formula & symmetry & system & measured & theory & remark & result \\
\hline
Bi2PS2 & C2/m & - & - & DFT (PBEsol) & - & lowest photon energy hν with α ≥ 10 μm⁻¹ 1.261 eV; R(589 nm) 50.18 %; index of refraction at 589 nm 5.310; extinction coefficient at 589 nm 1.679; index of refraction at 193 nm 0.976; extinction coefficient at 193 nm 2.115 \\
wolframite-type indium tantalate & - & -2% equibiaxial strain in (010) & - & DD-RSH-CAM & - & lowest photon energy hν with α ≥ 10 μm⁻¹ 6.872 eV; R(589 nm) 10.80 %; index of refraction at 589 nm 1.979; extinction coefficient at 589 nm 0.000; index of refraction at 193 nm 2.494; extinction coefficient at 193 nm 0.000 \\
wolframite-type nickel molybdate & P2/c & - & - & DFT (PBEsol) & - & lowest photon energy hν with α ≥ 10 μm⁻¹ 1.413 eV; R(589 nm) 38.85 %; index of refraction at 589 nm 3.802; extinction coefficient at 589 nm 1.347; index of refraction at 193 nm 1.611; extinction coefficient at 193 nm 1.339 \\
Rb2PbCd2Se4 & C2/m & 4 GPa & - & DFT (r2SCAN) & - & lowest photon energy hν with α ≥ 10 μm⁻¹ 2.934 eV; R(589 nm) 23.76 %; index of refraction at 589 nm 2.902; extinction coefficient at 589 nm 0.005; index of refraction at 193 nm 1.883; extinction coefficient at 193 nm 1.790 \\
Cu2AlGaSe4 & I-4 & - & - & hybrid DFT (HSE06) & - & lowest photon energy hν with α ≥ 10 μm⁻¹ 3.034 eV; R(589 nm) 23.31 %; index of refraction at 589 nm 2.863; extinction coefficient at 589 nm 0.103; index of refraction at 193 nm 2.484; extinction coefficient at 193 nm 1.690 \\
LaYO3 & Pm-3m & - & - & hybrid DFT (HSE06) & - & lowest photon energy hν with α ≥ 10 μm⁻¹ 4.900 eV; R(589 nm) 13.07 %; index of refraction at 589 nm 2.133; extinction coefficient at 589 nm 0.000; index of refraction at 193 nm 2.417; extinction coefficient at 193 nm 1.425 \\
alumina & Pna21 & - & Al2O3 (phase not stated): refractive index = 1.76 (mean index) & TASK & - & lowest photon energy hν with α ≥ 10 μm⁻¹ 8.989 eV; R(589 nm) 5.430 %; index of refraction at 589 nm 1.608; extinction coefficient at 589 nm 0.000; index of refraction at 193 nm 1.716; extinction coefficient at 193 nm 0.000 \\
LaYbH2O4 & Pm & -2.4% equibiaxial strain in (100) & - & RS-DDH & - & lowest photon energy hν with α ≥ 10 μm⁻¹ 7.198 eV; R(589 nm) 8.509 %; index of refraction at 589 nm 1.824; extinction coefficient at 589 nm 0.000; index of refraction at 193 nm 2.120; extinction coefficient at 193 nm 0.004 \\
xenon & Im-3m & - & Xe (solid, Fm-3m): refractive index = 1.49 (40 K) & DD-r2SCANH & doubtful: the result may owe much to the strain of another method's geometry & lowest photon energy hν with α ≥ 10 μm⁻¹ 10.48 eV; R(589 nm) 3.160 %; index of refraction at 589 nm 1.432; index of refraction at 193 nm 1.518; extinction coefficient at 193 nm 0.000 \\
BaPb2Te3 & P-3m1 & -1% equibiaxial strain in (0001) & - & evGW0@PBEsol & - & lowest photon energy hν with α ≥ 10 μm⁻¹ 2.332 eV; R(589 nm) 40.29 %; index of refraction at 589 nm 4.473; extinction coefficient at 589 nm 0.100; index of refraction at 193 nm 1.011; extinction coefficient at 193 nm 1.168 \\
ScY6GaN8 & P3m1 & on the lattice of ScIn6GaN8 & - & DFT (r2SCAN) & - & lowest photon energy hν with α ≥ 10 μm⁻¹ 3.589 eV; R(589 nm) 20.72 %; index of refraction at 589 nm 2.671; extinction coefficient at 589 nm 0.000; index of refraction at 193 nm 2.432; extinction coefficient at 193 nm 1.832 \\
Ca4O2TeSe & Amm2 & - & - & hybrid DFT (HSE06) & - & lowest photon energy hν with α ≥ 10 μm⁻¹ 3.730 eV; R(589 nm) 15.02 %; index of refraction at 589 nm 2.265; extinction coefficient at 589 nm 0.000; index of refraction at 193 nm 2.184; extinction coefficient at 193 nm 1.831 \\
YGaN2 & P-3m1 & - & - & hybrid DFT (HSE06) & - & lowest photon energy hν with α ≥ 10 μm⁻¹ 2.467 eV; R(589 nm) 27.35 %; index of refraction at 589 nm 3.163; extinction coefficient at 589 nm 0.291; index of refraction at 193 nm 2.548; extinction coefficient at 193 nm 1.556 \\
Cs2AlGaC4O12 & P-1 & - & - & RS-DDH & - & lowest photon energy hν with α ≥ 10 μm⁻¹ 8.925 eV; R(589 nm) 4.675 %; index of refraction at 589 nm 1.552; extinction coefficient at 589 nm 0.000; index of refraction at 193 nm 1.656; extinction coefficient at 193 nm 0.000 \\
antimony trisulfide & R-3c & 0.5 GPa & Sb2S3 (amorphous) at ambient pressure: refractive index = 2.943 (at 800 nm, ellipsometry) & TM & - & lowest photon energy hν with α ≥ 10 μm⁻¹ 1.914 eV; R(589 nm) 38.73 %; index of refraction at 589 nm 4.196; extinction coefficient at 589 nm 0.631; index of refraction at 193 nm 1.579; extinction coefficient at 193 nm 1.606 \\
stillwellite-type lead borophosphate & - & +1.2% equibiaxial strain in (10-10) & - & DFT (PBEsol) & - & lowest photon energy hν with α ≥ 10 μm⁻¹ 4.826 eV; R(589 nm) 11.15 %; index of refraction at 589 nm 2.002; extinction coefficient at 589 nm 0.000; index of refraction at 193 nm 2.603; extinction coefficient at 193 nm 1.022 \\
trirutile Ta2VO6 & - & - & - & SCAN & not the ground state & lowest photon energy hν with α ≥ 10 μm⁻¹ 1.117 eV; R(589 nm) 14.61 %; index of refraction at 589 nm 1.821; extinction coefficient at 589 nm 0.757; index of refraction at 193 nm 2.186; extinction coefficient at 193 nm 1.303 \\
ThRhAs & F-43m & - & - & hybrid DFT (HSE06) & - & lowest photon energy hν with α ≥ 10 μm⁻¹ 1.832 eV; R(589 nm) 52.83 %; index of refraction at 589 nm 5.586; extinction coefficient at 589 nm 1.999; index of refraction at 193 nm 1.974; extinction coefficient at 193 nm 2.785 \\
LaHfSbO6 & P312 & -1% equibiaxial strain in (11-20) & - & hybrid DFT (HSE06) & - & lowest photon energy hν with α ≥ 10 μm⁻¹ 6.149 eV; R(589 nm) 9.139 %; index of refraction at 589 nm 1.867; extinction coefficient at 589 nm 0.000; index of refraction at 193 nm 2.356; extinction coefficient at 193 nm 0.251 \\
La4HfZrO10 & Amm2 & - & - & DFT (r2SCAN) & - & lowest photon energy hν with α ≥ 10 μm⁻¹ 5.236 eV; R(589 nm) 11.34 %; index of refraction at 589 nm 2.016; extinction coefficient at 589 nm 0.000; index of refraction at 193 nm 2.491; extinction coefficient at 193 nm 1.065 \\
8H-silicon carbide & P63mc & +3.6% [11-20]/[1-100] shear strain & unstrained SiC (wurtzite, P63mc): refractive index = 2.648 (at 589.5 nm) & CAM-B3LYP & - & lowest photon energy hν with α ≥ 10 μm⁻¹ 8.608 eV; R(589 nm) 14.22 %; index of refraction at 589 nm 2.211; extinction coefficient at 589 nm 0.000; index of refraction at 193 nm 2.524; extinction coefficient at 193 nm 0.000 \\
Pb3CdSe4 & Amm2 & 3 GPa & - & GW (G0W0 from HSE06) & - & lowest photon energy hν with α ≥ 10 μm⁻¹ 1.932 eV; R(589 nm) 47.62 %; index of refraction at 589 nm 5.280; index of refraction at 193 nm 1.189; extinction coefficient at 193 nm 2.010 \\
In3GaAl2As6 & Cm & -1.2% equibiaxial strain in (001) & - & r2SCANh & - & lowest photon energy hν with α ≥ 10 μm⁻¹ 2.560 eV; R(589 nm) 31.04 %; index of refraction at 589 nm 3.499; extinction coefficient at 589 nm 0.235; index of refraction at 193 nm 1.835; extinction coefficient at 193 nm 2.732 \\
Cs2Al2Se3S & Pm & - & - & DFT (r2SCAN) & - & lowest photon energy hν with α ≥ 10 μm⁻¹ 4.444 eV; R(589 nm) 11.01 %; index of refraction at 589 nm 1.993; extinction coefficient at 589 nm 0.000; index of refraction at 193 nm 2.329; extinction coefficient at 193 nm 1.282 \\